ordered Cd0.625Hg0.375S (space group P3m1), substitutional I on the S site (I_S) (site 3 of 8), 1 out of 24 | LDA (remark: doubtful: it includes the strain energy of another functional's geometry) | ΔE_sub: 0.45 eV
SrAl2Se4 (space group Cccm), substitutional In on the Al site (In_Al), 1 out of 16 | HSE06 (remark: doubtful: it includes the strain energy of another functional's geometry) | ΔE_sub: 1.16 eV
zinc aluminate spinel, substitutional H on the O site (H_O), 1 out of 16 | mBEEF (remark: doubtful: it includes the strain energy of another functional's geometry) | ΔE_sub: 7.76 eV
D019 MoIr3, substitutional Ag on the Mo site (Ag_Mo), 1 out of 6 | OFR2 (remark: doubtful: it includes the strain energy of another functional's geometry) | ΔE_sub: 2.50 eV